Calculated properties

Within DFT (r2SCAN), the fcc Ir Σ9 (114)[1-10] symmetrical tilt grain boundary containing H (0.8 solute atoms per nm²) (remark: this method missed its lab check; a lower structure may exist) is found to have a most negative segregation energy among the sites, from the most stable site in bulk Ir (negative = attractive) of -0.80 eV.
O diffusion along the coincidence interface of Ir(111) with TiN(001) (matched at 16:11 surface cells, rotated by 4.3°, TiN strained by 3.6% and 0.3%) was studied in DFT (PBEsol) (remark: the same calculation in r2SCAN missed its lab check; an idealized interface), where its segregation energy from the energetically most favorable site in bulk iridium (negative if exothermic) equals -2.69 eV.